Computed values

Crystal & Symmetry & Method & Remark & Result \\
\hline
Ba2CrPaS6 & P21/c, no. 14 & hybrid DFT (HSE06) & - & calculated least direct gap 2.25 eV; calculated band gap with spin-orbit coupling 2.12 eV \\
SbPO4 & P21/m, no. 11 & r2SCAN+rVV10 & - & electrons per atom (filled shells, Sb 5s) 1.7; band centre from the valence band top (filled shells, Sb 5s) -5.55 eV; electrons per atom (filled shells, Sb 5p) 1.4; band centre from the valence band top (filled shells, Sb 5p) -4.38 eV; electrons per atom (filled shells, P 3p) 1.1; band centre from the valence band top (filled shells, P 3p) -5.67 eV \\
Ti2PS & R3m, no. 160 & DFT (r2SCAN) & - & width of hyperbolic range 0.00 eV; mean interband ε2 from 800 to 2500 nm 32 \\
LaAg6Al2 & P4/mmm, no. 123 & DFT (r2SCAN) & - & field gradient Vzz (La) 4.80 ×10²¹ V/m²; field gradient's asymmetry (La) 0.00; quadrupole coupling size (La) 23.9 MHz; highest NQR line (La) 5.12 MHz; field gradient Vzz (Al) 0.31 ×10²¹ V/m²; field gradient's asymmetry (Al) 0.00 \\
Y2ZrS5 & Cmcm, no. 63 & r2SCAN+rVV10 & - & calculated band gap 1.97 eV \\
ErHO & F-43m, no. 216 & hybrid DFT (HSE06) & 4f levels left out & calculated band gap 5.04 eV \\
Na3Pr(BO3)2 & P21/c, no. 14 & DFT (r2SCAN) & 4f levels left out & energy above hull 0.0 meV/atom; density 3.65 g/cm³ \\
Sn2P2S6 & R-3, no. 148 & r2SCAN+rVV10 & - & electron density of states mass 4.2 m_e; effective density of conduction states at 300 K 2.2e+20 per cm³; distance to the next conduction band 0.67 eV; hole mass 0.81 m_e; hole density of states mass 2.9 m_e; effective density of valence states at 300 K 1.3e+20 per cm³ \\
Ba2CaPt7B2 & R-3m, no. 166 & DFT (r2SCAN) & - & permittivity at 633 nm (ε1) -4.5; permittivity at 633 nm (ε2) 16 \\
LaYScZn & P4mm, no. 99 & DFT (r2SCAN) & - & states at the Fermi level per eV per atom of its element (La 5d) 0.75; states at the Fermi level per eV per atom of its element (La 4f) 0.096; states at the Fermi level per eV per atom of its element (Y 4d) 0.64; states at the Fermi level per eV per atom of its element (Sc 3d) 0.71; states at the Fermi level per eV per atom of its element (Zn 3d) 0.009 \\
Sr2Pd2Zn & Immm, no. 71 & DFT (r2SCAN) & metallic, and in good metals electrons carry most of the heat & bulk over shear modulus 2.23; longitudinal sound speed 3.73 km/s; transverse sound speed 1.98 km/s; mean sound speed 2.21 km/s; Debye temperature 228 K; minimum lattice thermal conductivity 0.51 W/(m K) \\
Pd2O3 & Cmmm, no. 65 & DFT (r2SCAN) & - & elastic constant (C44) 15.4 GPa; elastic constant (C55) 45.5 GPa; elastic constant (C66) 62.6 GPa \\
YRh2Si2 & I4/mmm, no. 139 & DFT (r2SCAN) & metallic, and in good metals electrons carry most of the heat & electronic thermal conductivity by Wiedemann Franz at 300 K 39 W/(m K); bulk over shear modulus 1.72; longitudinal sound speed 6.39 km/s; transverse sound speed 3.66 km/s; mean sound speed 4.07 km/s; Debye temperature 478 K; minimum lattice thermal conductivity 1.2 W/(m K) \\
Cm2Ta2O7Cl2 & C2/m & DFT (r2SCAN) & - & electron density of states mass 5.1 m_e; effective density of conduction states at 300 K 2.9e+20 per cm³; distance to the next conduction band of its spin 0.31 eV; hole mass 14 m_e; hole density of states mass 14 m_e; effective density of valence states at 300 K 1.3e+21 per cm³ \\
CsRb3Au4 & R-3m, no. 166 & DFT (r2SCAN) & - & calculated least direct gap 1.89 eV; calculated band gap with spin-orbit coupling 0.71 eV \\
NaCeBe2H8 & R-3, no. 148 & DFT (r2SCAN) & - & distance to the next valence band of its spin 2.19 eV; distance to the valence top of the other spin 2.17 eV \\